Computed values

| formula | symmetry | case | method | remark | result |
|---|---|---|---|---|---|
| BaRh2Bi2 | P21/m | (100) surface, slab: large | RPBE | - | ΔE_H (RPBE) -0.21 eV; ΔE_S (RPBE) -0.97 eV; RPBE adsorption energy of H relative to that of S 0.76 eV |
| MnIr2Al4 | R-3m | (0001) surface | RPBE | - | ΔE_H (RPBE) -0.33 eV |
| Fe<sub>3</sub>Ni<sub>20</sub>B<sub>6</sub> | Fm-3m | (111) slab | RPBE | - | ΔE_H (RPBE) -0.49 eV; E<sub>ads</sub> of OH (RPBE) -0.01 eV; ΔE_H* − ΔE_OH* from RPBE -0.48 eV |
| CsPd<sub>15</sub>S<sub>2</sub> | P-3 | (0001) slab | RPBE | - | ΔE_H (RPBE) 0.05 eV |
| LaRhAsO | P4/nmm | (102) slab | RPBE | - | ΔE_H (RPBE) -0.03 eV |
| Rh<sub>2</sub>Ir<sub>5</sub>Sn<sub>6</sub>Po<sub>2</sub> | P-3m1 | (0001) slab, slab: large | RPBE | - | ΔE_H (RPBE) 0.55 eV; ΔE_O (RPBE) 2.16 eV; RPBE adsorption energy of H relative to that of O -1.61 eV |
| NiGaSi | P4/nmm | (101) slab | RPBE | - | ΔE_H (RPBE) -0.23 eV |
| Mg2RhAgSb2 | P21/m | (001) surface | RPBE | - | ΔE_H (RPBE) 0.02 eV |
| WNi<sub>5</sub>Cu<sub>3</sub> | Pmmn | (001) slab | RPBE | - | ΔE_H (RPBE) -0.18 eV; E<sub>ads</sub> of OH (RPBE) -0.10 eV; ΔE_H* − ΔE_OH* from RPBE -0.08 eV |
| In<sub>24</sub>GeBi<sub>22</sub>Te | P4mm | (001) slab, slab: large | RPBE | - | ΔE_H (RPBE) 0.00 eV; ΔE_Cl (RPBE) -0.65 eV; RPBE adsorption energy of H relative to that of Cl 0.66 eV |
| CrIr3 | P63/mmc | (0001) surface | RPBE | - | ΔE_H (RPBE) -0.49 eV; E<sub>ads</sub> of OH (RPBE) 0.05 eV; ΔE_H* − ΔE_OH* from RPBE -0.54 eV |
| TiSn<sub>2</sub> | Fddd | (311) slab | RPBE | - | ΔE_H (RPBE) -0.10 eV |
| ScNi<sub>3</sub>Cu<sub>2</sub> | R3m | slab: large | RPBE | - | ΔE_H (RPBE) -0.61 eV |
| fluorite-type CoSi<sub>2</sub> | Fm-3m | (111) slab, slab: large | RPBE | - | ΔE_H (RPBE) -0.38 eV; ΔE_S (RPBE) -0.71 eV; RPBE adsorption energy of H relative to that of S 0.33 eV |
| PtZr<sub>4</sub>C<sub>2</sub>Cl<sub>3</sub> | R-3m | (0001) slab, slab: large | RPBE | - | ΔE_H (RPBE) 0.45 eV; E<sub>ads</sub> of OH (RPBE) 0.73 eV; ΔE_H* − ΔE_OH* from RPBE -0.28 eV |
| Ir<sub>3</sub>Pt<sub>2</sub>Pb<sub>2</sub>Sn<sub>4</sub> | P-3m1 | (0001) slab, slab: large | RPBE | - | ΔE_H (RPBE) -0.12 eV; ΔE_O (RPBE) 1.20 eV; RPBE adsorption energy of H relative to that of O -1.32 eV |
| Mn<sub>2</sub>CoAs<sub>3</sub> | R-3m | (01-15) slab | RPBE | - | ΔE_H (RPBE) 0.07 eV; ΔE_S (RPBE) -0.24 eV; RPBE adsorption energy of H relative to that of S 0.30 eV |
| Fe<sub>2</sub>Co<sub>3</sub>Al | P4/nmm | (100) slab | RPBE | - | ΔE_H (RPBE) -0.59 eV; ΔE_N (RPBE) -0.54 eV; RPBE adsorption energy of H relative to that of N -0.05 eV |
| Ni<sub>9</sub>Pt<sub>7</sub> | R-3m | (0001) slab | RPBE | - | ΔE_H (RPBE) -0.49 eV; E<sub>ads</sub> of OH (RPBE) -0.04 eV; ΔE_H* − ΔE_OH* from RPBE -0.45 eV |
| Na<sub>3</sub>Sr<sub>2</sub>TaO<sub>6</sub> | C2/m | (131) slab | RPBE | - | ΔE_H (RPBE) 0.27 eV |
| Ti2BN | Cmcm | (010) surface, slab: large | RPBE | - | ΔE_H (RPBE) -0.55 eV |
| TiRu<sub>2</sub>OsAl<sub>2</sub> | P-3m1 | - | RPBE | - | ΔE_H (RPBE) -0.85 eV |
| Ba5Ta4O14 | C2/m | (001) surface | RPBE | - | ΔE_H (RPBE) -0.39 eV |
| In31Bi29O | Cm | (001) surface | RPBE | - | ΔE_H (RPBE) -0.38 eV; E<sub>ads</sub> of OH (RPBE) 0.07 eV; ΔE_H* − ΔE_OH* from RPBE -0.45 eV |
| Cu<sub>9</sub>Al<sub>7</sub>Te<sub>16</sub> | P-4 | (201) slab | RPBE | - | ΔE_H (RPBE) 0.00 eV; E<sub>ads</sub> of CO (RPBE) -0.48 eV; ΔE_H* − ΔE_CO* from RPBE 0.48 eV |
| Fe<sub>3</sub>Co<sub>4</sub>Ni<sub>16</sub>B<sub>6</sub> | F-43m | (111) slab | RPBE | - | ΔE_H (RPBE) -0.46 eV; E<sub>ads</sub> of OH (RPBE) -0.27 eV; ΔE_H* − ΔE_OH* from RPBE -0.20 eV |
| Mg<sub>4</sub>Ir<sub>7</sub>Ge<sub>6</sub> | Im-3m | (111) slab | RPBE | - | ΔE_H (RPBE) -0.55 eV; E<sub>ads</sub> of OH (RPBE) -0.21 eV; ΔE_H* − ΔE_OH* from RPBE -0.34 eV |
| D03-ordered Fe<sub>3</sub>Co | - | (110) slab, slab: large | RPBE | - | ΔE_H (RPBE) -0.56 eV; ΔE_N (RPBE) -0.72 eV; RPBE adsorption energy of H relative to that of N 0.16 eV |
| Pd<sub>3</sub>Se<sub>8</sub> | R-3 | (10-11) slab, slab: large | RPBE | - | ΔE_H (RPBE) 0.05 eV; E<sub>ads</sub> of OOH (RPBE) 4.27 eV; ΔE_H* − ΔE_OOH* from RPBE -4.22 eV |
| NaTi9Ta4NS25 | P3 | (0001) surface | RPBE | relaxed again to a c axis 11% longer than its try's | ΔE_H (RPBE) -0.09 eV; E<sub>ads</sub> of OH (RPBE) 1.01 eV; ΔE_H* − ΔE_OH* from RPBE -1.09 eV |
| Nb<sub>4</sub>Mo<sub>4</sub>PdHg<sub>3</sub> | C2/m | (001) slab, slab: large | RPBE | - | ΔE_H (RPBE) -0.40 eV |
| CuGe<sub>3</sub>SbTe | P3m1 | (0001) slab, slab: large | RPBE | relaxed again to a volume 9% larger than its try's | ΔE_H (RPBE) 0.93 eV; E<sub>ads</sub> of CO (RPBE) -0.65 eV; ΔE_H* − ΔE_CO* from RPBE 1.58 eV |